Calculated properties

Crystal & Space group & Case & Method & Remark & Result \\
\hline
CuCd2GaTe4 & I-4 & - & HSE06 & - & ΔHf -0.50 eV atom⁻¹ \\
ScSbSe3(10-1) & P2_1/m & - & the study of adsorption in HSE06+D4 (starting from r2SCAN+rVV10's structures) & - & HSE06-D4 Ead of O 1.16 eV; HSE06-D4 Ead of S 0.33 eV; E_ads(O) − E_ads(S) (HSE06+D4) 0.83 eV \\
NaCl-type lanthanum bismuthide & - & NM calculation & r2SCAN & - & ρ 7.82 g/cm3; cohesive energy per atom 4.42 eV atom⁻¹; electronic DOS g(EF) 0.066 per eV per atom \\
Sr2V5O9 & P4/mmm & - & r2SCAN & - & K0 190 GPa \\
La4S2Br3 & P-3m1 & - & r2SCAN+rVV10 & - & cell volume per atom 28.8 Å³/atom \\
ordered GaSb0.125As0.875 & F-43m & - & HSE06 & - & calculated energy gap 0.93 eV \\
MgGa2SiN4 & I-42m & - & r2SCAN & - & electronic part of the relative permittivity at the r²SCAN level 4.79 \\
CsZn4As3(103) & P4/mmm & - & r2SCAN & - & surface energy γ 0.34 J m-2 \\
Mg2HfO4 & C2/m & - & r2SCAN & - & ρ 5.42 g/cm3; energy relative to competing phases 90 meV/atom; cohesive energy per atom 6.26 eV atom⁻¹ \\
MoCo & R-3m & - & r2SCAN & - & minimum site-exchange energy of two unlike atoms 0.24 eV \\
CoNi3Si4(111) & Pm & NM calculation & r2SCAN & - & surface energy γ 1.99 J m-2 \\
SmLuO3 & Pnma & - & HSE06 & 4f levels left out & calculated smallest direct gap 6.11 eV; calculated energy gap including spin-orbit interaction 5.98 eV \\
Cd2Sn2Sb3As & C2 & interstitial Ge & a hydrogen-like model (on r2SCAN+rVV10's band mass) & a hydrogen-like estimate & donor transition level below the conduction band minimum 0.00 eV; ionisation energy of the defect's deepest level with respect to the closer band edge 0.01 eV \\
Sr3Pd4As4 & Pmmm & - & r2SCAN & - & total magnetic moment per atom 0.00 μB per atom \\
ScTl3 & Pm-3m & - & r2SCAN & - & cell volume per atom 24.9 Å³/atom \\
MgMo3S4 & P-1 & wavelength: 365, thickness: 1000, diameter: 30, bias: 2, gap: HSE06, bands: semilocal & HSE06, with r2SCAN's spin-orbit correction & - & calculated photodiode band gap 1.86 eV \\
Li6Cu7 & R-3m & - & r2SCAN & - & cell volume per atom 13.7 Å³/atom \\
Zn2GeS4 & I-42m & - & HSE06 & - & cell volume per atom 21.7 Å³/atom \\
C6O2F4 (fluoranil) & P2_1/c & - & G₀W₀@r2SCAN & - & calculated smallest direct gap from G0W0 with spin-orbit coupling 4.38 eV; calculated G0W0+SOC direct–fundamental gap difference 0.01 eV \\
Ti4NbN5(310) & I4/m & - & r2SCAN & on (310), N next to Ti, H to N and Ti & ΔE‡_diss(NH3*, r²SCAN) 1.07 eV; r²SCAN barrier height Eb for dissociative chemisorption of gaseous NH3 0.14 eV; r2SCAN TS energy for NH3 dissociation relative to the gas-phase molecule and clean surface 0.138 eV \\
Sc4Sb3Se & R-3m & - & r2SCAN & - & ΔHf -1.29 eV atom⁻¹ \\
Sr8Zr7WO24 & P-1 & - & r2SCAN0 & - & highest magnetic moment on any atom 0.89 Bohr magnetons; μ_0M_s 0.00 T; FM stabilisation energy against the most favourable competing order -4 meV per magnetic atom \\
BiSc4Se3 & Pmmm & - & r2SCAN & - & cell volume per atom 22.1 Å³/atom \\
Zn2SiS4 & I-42m & - & G₀W₀@r2SCAN & - & calculated direct–fundamental quasiparticle gap difference (G₀W₀, electron–hole interaction neglected) 0.25 eV \\
BaCo2B2 & I4/mmm & - & r2SCAN & - & minimum site-exchange energy of two unlike atoms 2.88 eV \\
AlB2-type ThAl2 & - & - & LDA & - & shear modulus 63 GPa; Young modulus 154 GPa \\
Co3Ga & P6_3/mmc & - & r2SCAN & - & cell volume per atom 11.4 Å³/atom \\
Ti13In3 & P-6m2 & - & r2SCAN & - & mean specific surface energy of the Wulff polyhedron 1.722 J m-2; flatness of the Wulff construction 1.05; Wulff shape elongation 1; Wulff shape sphericity Ψ 0.95; formation energy at a particle size of 5 nm 0.124 eV atom⁻¹ \\
NaMo3S3 & P6_3/m & - & r2SCAN & - & total magnetic moment per atom 0.00 μB per atom \\
SrCu2GeS4 & P3221 & - & r2SCAN & - & total magnetic moment per atom 0.00 μB per atom \\
Mg2Ge2As3P & C2 & - & r2SCAN & - & ρ 3.89 g/cm3; energy relative to competing phases 12 meV/atom; cohesive energy per atom 3.26 eV atom⁻¹ \\
Li4F3 & R-3m & - & r2SCAN & - & K0 51 GPa \\